{"formula": "Mg2CuAuSn2", "sg": "P-4m2", "xc": "LAK", "remark": "doubtful: it includes the strain energy of another functional's geometry", "energy of mixing from MgCuSn and MgAuSn in the F-43m structure [meV/atom]": -4.431}
{"formula": "Fe2PtPd", "sg": "Pmmm", "xc": "GGA-PBE", "density of states within about 0.2 eV of the Fermi level [states/eV per atom]": 0.623, "spin polarisation near the Fermi level [%]": -45.82, "largest spin moment on one atom [μB]": 2.910}
{"formula": "RbMgBO3", "sg": "P63/mmc", "case": "Zn substituting for B, 1 in 6", "xc": "PBEsol+D3(BJ)", "remark": "doubtful: the moment doesn't fit the electron count, so bands are partly filled on this k-mesh", "net spin moment of the cell [μB]": 0.847, "largest spin moment on one atom [μB]": 0.093}
{"formula": "tetragonal niobium vanadium boride NbV2B3", "sg": "I4/mmm, #139", "xc": "r²SCAN", "calculated band gap [eV]": 0.00}
{"formula": "WMoS2Se2", "sg": "P-6m2", "case": "Sb substituting for Mo, 1 in 4", "xc": "HSE03", "remark": "doubtful", "net spin moment of the cell [μB]": 0.500, "largest spin moment on one atom [μB]": 0.115}
{"formula": "rhombohedral zinc germanium nitride", "sg": "R-3m, #166", "case": "Vac_Zn^×, 28-atom simulation cell, with respect to the elemental phases", "xc": "PBEsol+D3", "remark": "doubtful: it includes the strain energy of another functional's geometry", "formation energy [eV]": 2.65}
{"formula": "hexagonal PtAu intermetallic", "sg": "P-6m2, #187", "case": "Cu_Au, substitution level 1/18", "xc": "r²SCAN", "density of states within about 0.4 eV of the Fermi level [states/eV per atom]": 0.511}
{"formula": "hexagonal FeCo5 intermetallic", "sg": "P-6m2, #187", "case": "(11-20) face, film thickness 6.1 Å", "xc": "MACE-MPA-0 (machine-learned potential)", "surface energy [J/m2]": 2.51}
{"formula": "Bi4S3Se3", "case": "sheet", "xc": "HSE", "ionization energy [eV]": 5.84}
{"formula": "trigonal tungsten ruthenium silicide WRuSi", "sg": "P31m, #157", "case": "Vac_W^×, 27-atom simulation cell, with respect to the elemental phases", "xc": "MACE-MPA-0 (machine-learned potential)", "formation energy [eV]": 1.05}
{"formula": "Na4BaS2I2", "sg": "P4/mmm", "case": "Te substituting for I (4-fold site), 12.5% Te", "xc": "GGA-PBE", "calculated widest gap near the Fermi level [eV]": 2.096, "calculated gap between filled and empty levels [eV]": 0.000}
{"formula": "rutile tin dioxide", "sg": "P42/mnm, #136", "case": "(100) face, film thickness 7.2 Å", "xc": "PET-OMat-S+D3(BJ) (machine-learned potential)", "surface energy [J/m2]": 1.43}
{"formula": "cubic tantalum nickel silicide TaNiSi", "sg": "F-43m, #216", "case": "(110) face, film thickness 6.0 Å", "xc": "GGA-PBEsol", "mean distance to the nearest neighbour [Å]": 2.369, "distance between the film's outermost nuclei [Å]": 4.132, "shortest distance between two atoms [Å]": 2.314}
{"formula": "wurtzite indium nitride", "sg": "P63mc, #186", "case": "(11-20) face, film thickness 5.4 Å", "xc": "HSEsol", "electron affinity [eV]": 4.77, "measured": "InN (P63mc): electron affinity 5.8 eV"}
{"formula": "monoclinic ordered Sn0.5Ge0.5S2", "sg": "P2/m, #10", "xc": "PBE+D3(BJ)", "remark": "doubtful", "hole mass (harmonic mean over directions) [m_e]": 0.789}
{"formula": "RuRh3Al4", "sg": "Im-3m", "xc": "GGA-PBEsol", "volume [Å³/atom]": 13.1}
{"formula": "trigonal ordered W0.5Mo0.5Se2", "sg": "P-3m1, #164", "case": "Vac_Mo^×, supercell size: 36 atoms", "xc": "PBE+D3(BJ)", "calculated gap between filled and empty levels [eV]": 0.000}
{"formula": "trigonal ordered Cd0.5Zn0.5S", "sg": "P3m1, #156", "case": "(11-20) face, film thickness 5.9 Å", "xc": "HSE06@PBE", "ionization energy [eV]": 6.87}
{"formula": "La3Sc", "sg": "Pm-3m", "xc": "GGA-PBEsol", "density [g/cm³]": 6.089, "mean distance to the nearest neighbour [Å]": 3.544, "lattice constant a [Å]": 5.012, "mean distance from La to its 12 nearest neighbours [Å]": 3.544, "mean distance from Sc to its 12 nearest neighbours [Å]": 3.544}
{"formula": "NiSi2", "sg": "Fm-3m", "case": "(111) surface, 6.3 Å film", "xc": "WC", "calculated band gap [eV]": 0.00}
{"formula": "Li4SeS", "sg": "P4/mmm", "xc": "PBE+D3(BJ)", "remark": "doubtful: it includes the strain energy of another functional's geometry", "energy of mixing from Li2Se and Li2S in the Fm-3m structure [meV/atom]": 6.901}
{"formula": "monoclinic scandium aluminum nitride Sc2AlN3", "sg": "C2/m, #12", "xc": "GGA-PBE", "lattice constant a [Å]": 9.723, "lattice constant b [Å]": 4.445, "lattice constant c [Å]": 6.176, "β of the conventional cell [°]": 107.7}
{"formula": "orthorhombic silver nitrite", "sg": "Imm2, #44", "case": "S_N, substitution level 1/8", "xc": "HSE", "calculated widest gap near the Fermi level [eV]": 1.901, "calculated gap between filled and empty levels [eV]": 1.901, "net spin moment of the cell [μB]": 1, "largest spin moment on one atom [μB]": 0.323}
{"formula": "rhombohedral copper chromium diselenide", "sg": "R3m, #160", "case": "(11-20) face, film thickness 3.7 Å", "xc": "GGA-PBEsol", "work function [eV]": 4.82}
{"formula": "wurtzite indium antimonide", "sg": "P63mc, #186", "case": "(10-10) face, film thickness 4.0 Å", "xc": "PET-MAD-S 1.6 (machine-learned potential)", "surface energy [J/m2]": 0.34}
{"formula": "SnPtS4", "sg": "C2/m", "case": "sheet, 1 layer", "xc": "GGA-PBE", "electron affinity [eV]": 4.59}
{"formula": "rhombohedral BaHfSbBi", "sg": "R3m, #160", "case": "(11-20) face, film thickness 6.6 Å", "xc": "GGA-PBE", "work function [eV]": 3.34}
{"formula": "triclinic ordered Cd0.5Hg0.5Se", "sg": "P1, #1", "case": "Vac_Se^× (site 6 of 6), 24-atom simulation cell, with respect to the elemental phases", "xc": "MACE-MPA-0 (machine-learned potential)", "formation energy [eV]": 1.79}
{"formula": "trigonal GeSi2C2Sn", "sg": "P3m1, #156", "case": "Sn_Ge^×, supercell size: 24 atoms", "xc": "LDA", "density of states within about 0.4 eV of the Fermi level [states/eV per atom]": 0.179}
{"formula": "monoclinic dicopper tin trisulfide", "sg": "Cc, #9", "case": "(010) face, film thickness 17.5 Å", "xc": "RPBE", "electron affinity [eV]": 4.63}
{"formula": "monoclinic lanthanum yttrium tantalum oxide LaYTa2O8", "sg": "P2, #3", "case": "Y_Ta^× (site 1 of 2), supercell size: 24 atoms", "xc": "GGA-PBE", "mean outward shift of the defect site's first shell of neighbours [Å]": 0.199, "largest shift of a host atom [Å]": 0.320}
{"formula": "orthorhombic Ta3CN2", "sg": "Amm2, #38", "case": "(010) face, film thickness 9.2 Å", "xc": "GGA-PBEsol", "mean distance to the nearest neighbour [Å]": 2.047, "distance between the film's outermost nuclei [Å]": 8.185, "shortest distance between two atoms [Å]": 1.980}